First-principles data

amorphous In-Ga oxide (In:Ga = 1:5), O atom (bonded to 3 Ga; 3.11 Å from the defect) at interstitial H (charge -1; as a hydroxyl; nearest metals Ga at 2.3 Å, Ga at 2.5 Å, Ga at 2.6 Å, Ga at 2.7 Å and Ga at 2.9 Å)
functional: HSE06 on r2SCAN geometries
remark: such values missed their lab check; a learned potential made the glass; metals trap two of the electrons, and in HSE06 such forms are almost never as stable as charge +1; includes a lasting rearrangement of the glass
quadrupole coupling C_Q of ¹⁷O: 6.18 MHz

lone indium (In) atom on free-standing monolayer h-BN with an isolated B vacancy, lattice stretched 6% in both in-plane directions
functional: HSE06+rVV10 on r2SCAN+rVV10 geometries
remark: the same calculation in r2SCAN+rVV10 missed its lab check
binding energy (at its deepest site, against the free atom, positive if bound): 7.56 eV
energy relative to the free atom (at the transition state for passing through): -7.56 eV
energy relative to an adatom on the pristine sheet (at its deepest site): -7.20 eV
energy relative to an adatom on the pristine sheet (at the transition state for passing through): -7.21 eV

MoBr<sub>4</sub> adsorbate on the silicon-terminated (110) face of Mo<sub>3</sub>Si already covered by 17.7 additional silicon atoms per square nanometer, 1.35 nm² surface supercell
functional: RPBE//rev-vdW-DF2
remark: the same calculation in rev-vdW-DF2 missed its lab check on clean surfaces; the surface itself rearranges; it may split as it lands; the search may have missed a lower arrangement of the layer
change in adsorption energy from the clean surface (positive if weaker): 0.72 eV

amorphous 3:2:1 indium-gallium-zinc oxide, Zn atom (bonded to 4 O at 1.88 to 2.22 Å), defect-free, melt-quenched sample 4
functional: LAK on r2SCAN geometries
remark: such values missed their lab check; a learned potential made the glass
quadrupole coupling C_Q of ⁶⁷Zn: -28.3 MHz

(101) surface of α-cristobalite SiO<sub>2</sub> with a single-silanol density of 4.9 nm⁻², C atom (in C2H3Cl2HfO2; bonded to 3 H and C) of the adsorbed product of the step O-HfCl3* + AcOH → O-HfCl2(OAc)* + HCl (earlier: HfCl4 binds at O-H and loses Cl as HCl), adsorbed at an areal density of 0.61/nm²
functional: r2SCAN ΔSCF on r2SCAN+rVV10 geometries
remark: its lab check passed, but had no case like this; the product may have lower forms
core-level C 1s binding energy (from the vacuum level of the adsorbate-free surface, calibrated to one measured line): 291.32 eV

aluminum nitride, tantalum dopant on an aluminum site (Ta<sub>Al</sub>), net charge +1, electron spin 1/2, roughly Cs local symmetry
functional: r2SCAN on HSE06 geometries
net spin on all the Al atoms: 0.11 electrons
net spin on all the N atoms: 0.23 electrons
net spin on all the Ta atoms: 0.66 electrons

reaction Ir(hfac)(CO)2* → Ir(hfac)(CO)* + CO* on Ir(211) precovered with 7.7 CO per nm², 1.82 nm² cell, hfac: hexafluoroacetylacetonate
functional: rev-vdW-DF2
remark: this method missed its lab check on clean surfaces' barriers; it may split as it lands
activation barrier from the adsorbed reactant: 0.17 eV

Pd2Si [P-62m], Mg migration by the vacancy mechanism, on Pd's site, paired with a vacancy of Pd, rich limits set by the pure elements or spontaneous vacancies, ignoring other compounds
functional: optB86b-vdW on r2SCAN geometries
remark: the same calculation in r2SCAN missed its lab check; the whole cell distorts, so it may depend on the cell's size; diffusion in real samples may be far faster
activation energy of diffusion with equilibrium vacancies (Pd-rich): 2.87 eV
activation energy of diffusion with equilibrium vacancies (Si-rich): 1.86 eV